Simulation summary

SiZr₂ [No. 140] was studied in r²SCAN + spin-orbit coupling (remark: not checked against measurements), where its specific Sharvin conductance, (001) plane equals 0.521 ×10¹⁵ S/m², its specific Sharvin conductance, (100) plane equals 0.294 ×10¹⁵ S/m², its specific Sharvin conductance, (110) plane equals 0.290 ×10¹⁵ S/m², its specific Sharvin conductance, (101) plane equals 0.458 ×10¹⁵ S/m², its specific Sharvin conductance, (111) plane equals 0.420 ×10¹⁵ S/m² and its average Sharvin conductance per unit area over all plane orientations equals 0.387 ×10¹⁵ S/m².

A surface O atom (bonded to Si; accepting an H bond from N, accepting an H bond from O; 0.1 Å below the adsorbate-free surface's top heavy atom) beside reacted Sn(NMe2)4 (turned into C8H26N4Sn (with H2 from the slab, on O)) on hydroxylated α-quartz SiO₂(0001) (9.7 geminal OH/nm²) (surface coverage 0.70 nm⁻²) was studied in HSE06 ΔSCF on r²SCAN+rVV10 geometries (remark: its lab check passed, but had no case like this; other products may be lower), where its O 1s XPS binding energy referred to the vacuum level of the surface before adsorption and calibrated to a single measured peak equals 535.54 eV and its O 1s CLS relative to the substrate component equals -2.44 eV.

Within transition-state theory on optB88-vdW//r²SCAN+rVV10, the reaction O-H* + Hf(NEtMe)4 → O-Hf(NEtMe)3* + HNEtMe (Hf(NEtMe)4 = tetrakis(ethylmethylamido)hafnium) at a full inhibitor layer of acetic acid (bound by AcOH + OH* → C2H3O2* + H2O; 6.7 per nm²), less one molecule per cell, on amorphous HfO₂ film surface with an areal OH density of 6.7/nm² (in-plane cell area 1.19 nm², pressure of the gas 10 Pa) (remark: not checked against measurements; a surface atom is drawn up, over an unknown barrier; crowded by its periodic images; from a constrained structure, not a true saddle; one patch of a glass that a learned potential made; the true top may be higher; with estimated vibrations) is found to have a decadic logarithm of the rate coefficient in s⁻¹ for reaction out of the adsorbed state at 250 °C of 4.2.

Within HSE06 ΔSCF, an N atom (bonded to 3 Si at 1.75 to 1.78 Å; 3.4 Å from the defect's centre; 2.1 Å into the amorphous SiO2 from the interface) at a Si dangling bond (backed by three Si, a centre of the Pb family) (charge 0; spin moment 1 μB; 1.0 Å into the Si from the interface) in a stack of nitrided SiO₂ layer on (001)-oriented Si (remark: atoms' shifts narrowly missed their lab check; one small model of the interface; the mean of any spin-split line) is found to have a N 1s binding energy shift with respect to the same atom without the defect of 0.00 eV.

Within DFT-r2SCAN, the vacancy-vacancy pair (Vac(O)–Vac(O)) in GaInO₄Zn [No. 10] (ordered cations, at the O sites with nearest neighbours 3 In + 1 Zn (d_avg = 2.12 Å) and 3 In + 1 Zn (d_avg = 2.12 Å), spin moment 1 μB in the +1 charge state and 0 μB in the 0 charge state, with the 0 state in a metastable geometry) (remark: one charge is never the lowest (negative U); one charge would lose its carrier to a band; this method missed its lab check) is found to have a donor level (+/0) above E_v of 1.98 eV and a donor level (+/0) below E_c of -0.19 eV.

Within DD-PBE0 on HSE06 geometries, Cu on the Ga site (Cu(Ga)) in hexagonal GaN (defect charge 0, total spin 1, approximate point group Cs) is found to have a total net spin on copper atoms of 0.81 electrons, a total net spin on gallium atoms of 0.02 electrons and a total net spin on nitrogen atoms of 1.17 electrons.

the electron-induced loss of a singly charged sulfur cation from gas-phase WSCl₂ leaving neutral WCl₂ and 2 free electrons was studied in ωB97M-V//ωB97X-D3(BJ) (remark: not checked against measurements; a ground state's spin is unsure), where its 0 K thermochemical threshold energy equals 15.83 eV.

Within DFT-HSE06, Fe on Al's site in α-Al2O3 [R-3c] (charge -2, spin 3/2, about C3 symmetry) is found to have a total net spin on aluminum atoms of 0.01 electrons, a total net spin on iron atoms of 2.81 electrons and a total net spin on oxygen atoms of 0.18 electrons.

Within DFT-r2SCAN, substitutional silver on an tantalum site in a-Ru₃₇Ta₃₇N₂₆ (averaged over sites) (remark: not checked against measurements; a learned potential made the glass; only 2 sites gave a value; sites were chosen for an easy hop of the host's atom) is found to have a ΔE‡ for the hop into a neighboring Ta vacancy of 0.32 eV.

Within scalar-relativistic LDA, an isolated pair of neutral Ti and Kr atoms (lowest electronic state found, head-on collision, by centre-of-mass energy) (remark: not checked against measurements) is found to have a distance of closest approach at 1 eV of 2.129 angstrom, a distance of closest approach at 3 eV of 1.910 angstrom, a distance of closest approach at 10 eV of 1.634 angstrom, a distance of closest approach at 30 eV of 1.360 angstrom, a distance of closest approach at 100 eV of 1.057 angstrom and a distance of closest approach at 300 eV of 0.804 angstrom.

Within DFT-PBEsol, a substitutional Ir dopant (Ir(Co)) in alpha-Co (remark: the same calculation in RPBE missed its lab check) is found to have a lowest principal elastic dipole moment (positive sign: defect expands the lattice) of 6.8 eV, a middle principal value of the elastic dipole tensor P_ij (positive = expands the crystal) of 7.4 eV and a P_1 (elastic dipole principal values ordered P_1 ≥ P_2 ≥ P_3, positive for dilatation of the crystal) of 7.4 eV.

Within B3LYP-D4/C-PCM, the second transition state of Ge-Si bond breaking during aqueous etching of SiGe with HF (modeled by the Ge(SiH₃)(OH)₂-SiH₃ cluster) (3 further explicit waters, etchant at 1 mol/L, associative path; at this point: Ge-Si breaks) is found to have a Ge-Si bond distance (bond to the leaving group) of 3.640 angstrom and an unsigned wavenumber of the imaginary mode of 52 cm-1.

Within DFT-r2SCAN, scandium and niobium co-doped tetragonal-phase ZrO₂ (P42/nmc), at 12.5% and 12.5% of cation sites, respectively (fully relaxed Zr₂₄Sc₄Nb₄O₆₄ supercell, one special quasi-random structure) (remark: not checked against measurements) is found to have an average ion-clamped dielectric constant ε_∞ of 5.14.

Within CCSD(T) with measured sublimation enthalpies and rev-vdW-DF2's formation energy of the solid, the reaction 2 Ni(CH2CHCH2)Cp(g) + SiHCl3(g) + 3 H2(g) → Ni2Si(s) + 2 CpH(g) + 2 CH3CHCH2(g) + 3 HCl(g) is found to have a heat of reaction at 298 K (ΔH) of -0.49 eV.

The reaction MoCp2H2 → MoH2(C5H5)* + C5H5* (MoCp2H2 = bis(cyclopentadienyl)dihydridomolybdenum) on clean Cu(111) surface (0.88 nm² supercell) was studied in rev-vdW-DF2//r²SCAN+rVV10 (remark: not checked against measurements), where its energy change from isolated reactants to adsorbed products, surface annealed equals -0.66 eV.

A Sn atom (bonded to 5 O at 1.97 to 2.12 Å; 1.3 Å into the rutile SnO2 from the interface) in a stack of amorphous SiO2 on rutile SnO2(101) was studied in DFT-HSE06 (remark: one small model of the interface), where its ground-state Sn partial charge from intrinsic atomic orbitals equals 1.82 e.

Within harmonic transition-state theory on optB88-vdW//rev-vdW-DF2, the reaction CHC(O)O* → CC(O)O* + H* on Mo(321) (remark: the same calculation in rev-vdW-DF2 missed its lab check on barriers) is found to have a log10(k_f/s⁻¹) at 200 °C of 9.6, a log10(k_f/s⁻¹) at 300 °C of 10.3, a log10(k_f/s⁻¹) at 400 °C of 10.8 and a log10 k_b (s⁻¹ per site, unit coverages) at 300 °C of 4.4.

A vacant Al site (Vac(Al)) in Al₅W [No. 182] (Al(2d) site) was studied in PBEsol + defect scattering theory (remark: not checked against measurements; only the initial slope, as a whole at.% may add far less), where its isotropic average of the dilute-limit defect resistivity per at.% equals 16.7 μΩ cm per at.%.

Within B2GP-PLYP-D3(BJ)//ωB97X-D3(BJ), the gas-phase electron-impact dissociative ionization e + Hf(NCO)₂ → Hf(NCO)⁺ + NCO + 2e (remark: not checked against measurements) is found to have a 0 K thermochemical threshold energy of 12.26 eV.

A Ga atom (bonded to 4 O; 3.91 Å from the defect) at interstitial H (charge +1; as a hydroxyl; nearest metals In at 2.5 Å, Zn at 2.5 Å, In at 2.7 Å, In at 2.7 Å and Zn at 2.7 Å) in amorphous In-Ga-Zn oxide (In:Ga:Zn = 1:1:2) was studied in HSE06 on r²SCAN geometries (remark: such values missed their lab check; a learned potential made the glass), where its C_Q(⁷¹Ga) equals 25.0 MHz.

Within ωB97M-V//ωB97X-D3(BJ), the gas-phase dissociation Ru(allyl)2(cod)⁺ → Ru(allyl)(cod)⁺ + allyl (cod: 1,5-cyclooctadiene) (remark: not checked against measurements) is found to have an E_diss at 0 K of 1.86 eV.

Within r²SCAN-D4//ωB97X-D3(BJ), the gas-phase dissociative ionization e⁻ + GeCl2(NEt2) → GeCl(NEt2)⁺ + Cl + 2 e⁻ (remark: not checked against measurements) is found to have a 0 K thermochemical threshold energy of 10.17 eV.

Within r²SCAN+rVV10, polar orthorhombic (Pca21) HfO2 with uncompensated vacancies on 1.56% of the O sites (clamped to the polar phase's (111) plane at +2% biaxial strain, in its own lowest orientation, Hf32O63 cell) is found to have a V per cation of 33.81 Å³ and a mean in-plane stress (tensile positive) of 6.9 GPa.

An added F atom (bonded to 2 Hf at 2.23 to 2.45 Å and 1 W at 2.31 Å; 1.9 Å into the orthorhombic Hf0.5Zr0.5O2 from the electrode's outer plane that the polarization points away from) at F on O's site (1.9 Å into the orthorhombic Hf0.5Zr0.5O2 from the electrode's outer plane that the polarization points away from) in a stack of W(001)/orthorhombic Hf₀.₅Zr₀.₅O₂/W(001) stack with 6.0 extra O atoms per nm² was studied in r²SCAN ΔSCF (remark: atoms' shifts narrowly missed their lab check; one small model of the interface; the stack has a lower, rebuilt form; the oxide's binding energies are probably too high), where its F 1s binding energy relative to the Fermi level, calibrated to one measured line equals 685.07 eV.

Within r²SCAN+rVV10, a neutral B atom on Ge's site in Ge(001) surface with a 2×1 surface unit cell and Cl termination (1.28 nm² surface cell) (remark: this method missed its lab check) is found to have a segregation energy to the 6th atomic layer from the 9th (negative = energetically favored) of -0.01 eV and a segregation energy from the ninth atomic layer to the top atomic layer, with that site's Cl gone to the gas as ½ Cl2 (negative if favourable) of 2.27 eV.

the reaction Hhfac* → hfac* + H* on Ru(0001) (Hhfac: hexafluoroacetylacetone (enol), hfac: hexafluoroacetylacetonate) was studied in RPBE//rev-vdW-DF2, where its activation energy from the adsorbed reactant equals 0.79 eV and its transition-state energy relative to the gas-phase reactant equals 0.67 eV.

Within r²SCAN on r²SCAN+rVV10 geometries, the reaction Si-N + H2O → Si-OH + H-N of one molecule with one Si-N bond in SiOCN glass (H atomic fraction 11%, model stoichiometry Si₄₀O₄₀N₁₈C₁₀H₁₄) (for one typical Si–N bond of length 1.76 Å, Si bound to 2 O and 2 N, departing N bound to 3 Si, Si–N–Si angles of 119° and 124° to this bond) (remark: barely checked against measurements; the glass is a bond-switching model; probably about 0.2 eV too low, to judge by coupled cluster on molecules; includes a lasting rearrangement of the glass) is found to have a relative TS energy ΔE_TS (w.r.t. the gas-phase reactant and guest-free glass) of 1.60 eV.

the isolated neutral Al–Cd diatomic system (in the lowest electronic state located) was studied in scalar-relativistic r²SCAN, where its energy gap between the two lowest electronic configurations found at 2.6 Å equals 0.60 eV.

Interstitial Fe in beta-Ga2O3 [C2/m] (charge +1, 3 unpaired electrons) was studied in DFT-PBEsol (remark: rough, as an atom is too loosely held to be harmonic), where its Fe self-force constant along the softest principal axis equals 4.4 eV/Å², its Fe self-force constant in the principal direction of intermediate stiffness equals 9.0 eV/Å² and its Fe self-force constant along the stiffest principal axis equals 30.1 eV/Å².

CF₃ on bare CoSi₂(111) terminated by a Si-Co-Si trilayer (coverage 0.91 per nm², reacted: split into CF2 (on Co and Si) and F (on Si), 1 C-F bond opened) was studied in rev-vdW-DF2 (remark: not checked against measurements; other products may be lower), where its ΔE_ads, reactive, from the gas phase (exothermic < 0) equals -3.25 eV.

An O atom (bonded to 1 In, 1 Ga and 1 Zn at 1.82 to 2.15 Å) in amorphous In-Ga-Zn oxide (In:Ga:Zn = 2:1:2) (defect-free, quenched sample 4) was studied in LAK on r²SCAN geometries (remark: such values missed their lab check; a learned potential made the glass), where its ¹⁷O C_Q equals 5.64 MHz.

the hydrolysis of a silicon nitride cage cluster (Si₄(NH)₆, Si(NH₂)-NH at the reacting corner, H at the others) at that corner's Si–N bond in water with assistance from H₃PO₄ (plus 3 explicit H2O, etchant conc. 1 M, proceeding associatively) was studied in ωB97M-V/SMD//B3LYP-D4 (remark: this method missed its lab check; ωB97M-V's Si-N barriers are far below those from measured etch rates), where its activation free energy at 25 °C (largest rise from the reactants or any earlier minimum) equals 15.0 kJ mol⁻¹ and its log10 k (Eyring, per bond, k in s⁻¹, 25 °C, 1 M etchant) equals 10.2.